First-principles data

When a suspended 1.16 nm diameter [110]-oriented nanowire of scandium trialuminide (Al3Sc) (Pm-3m, no. 221) (36 atoms/cell, cell formula Al27Sc9) is calculated with RPBE on rescaled r²SCAN geometries, the density of states at the Fermi level is 0.698 states/(eV atom).
When a free-standing (100) slab, 0.75 nm thick, of ruthenium aluminide (RuAl) (Pm-3m, no. 221) (5-atomic-layer slab, Al termination on both surfaces, ordered N overlayer adsorbed on the upper one at a coverage of 5.6 atoms/nm²) is calculated with r2SCAN (remark: the adsorbed layer is unstable against desorbing as molecules), the density of states at the Fermi level (per atom of the conductor) is 0.393 states/(eV atom).
We ran RPBE on rescaled r²SCAN geometries on a free-standing (110) slab, 0.94 nm thick, of rhodium (Rh) (Fm-3m, no. 225) (thickness of 7 atomic planes) (remark: functionals differ widely on its moments) and found that its density of states at the Fermi level is 1.82 states/(eV atom).
When a free-standing (10-10) slab, 1.12 nm thick, of molybdenum phosphide (MoP) (P-6m2, no. 187) (8 atomic planes, top and bottom surfaces differ, upper one terminated by P) is calculated with r2SCAN, the density of states at the Fermi level is 0.658 states/(eV atom).
We ran PBEsol on rescaled r²SCAN geometries on a free-standing 2.3 nm thick (111) film of Al (Fm-3m) (10 atomic layers) and found that its density of states at the Fermi level is 0.389 states/(eV atom).
When a free-standing (110) slab, 0.4 nm thick, of cobalt aluminide (CoAl) (Pm-3m, no. 221) (thickness of 2 atomic planes) is calculated with PBEsol (remark: functionals differ widely on its moments), the density of states at the Fermi level is 1.56 states/(eV atom).
We ran r²SCAN on PBEsol geometries on Sc80Al20 in amorphous form (liquid-quenched) (remark: a learned potential made the glass) and found that its density of states at the Fermi level is 1.2 states/(eV atom).
We ran PBEsol on C atoms randomly occupying interstitial sites in nickel monosilicide (NiSi) (Pnma, no. 62) (3.1 per 100 host sites, initial site from a DFT search) (remark: the interstitials may not be on their most stable site) and found that its density of states at the Fermi level is 0.30 states/(eV atom).
We ran PBEsol + non-self-consistent spin-orbit coupling on rescaled r²SCAN geometries on a suspended 0.86 nm diameter [111]-oriented nanowire of molybdenum (Mo) (Im-3m, no. 229) (10 atoms/cell) (remark: functionals differ widely on its moments) and found that its density of states at the Fermi level is 1.48 states/(eV atom).
We ran PBEsol on rescaled r²SCAN geometries on a free-standing (100) slab, 1.05 nm thick, of IrAl (Pm-3m, no. 221) (7 atomic layers, symmetric Al termination) and found that its density of states at the Fermi level is 0.566 states/(eV atom).
We ran r2SCAN on a suspended 0.95 nm diameter [100]-oriented nanowire of rhodium aluminide (RhAl) (Pm-3m, no. 221) (16 atoms/cell, cell formula Al8Rh8) and found that its density of states at the Fermi level is 0.325 states/(eV atom).
When randomly distributed Si_W substitutional defects in tungsten carbide (WC) (P-6m2, no. 187) (W-site fraction 24%, overall site fraction 11.8/100) is calculated with r²SCAN on PBEsol geometries (remark: some light atoms bonded to each other), the density of states at the Fermi level is 0.21 states/(eV atom).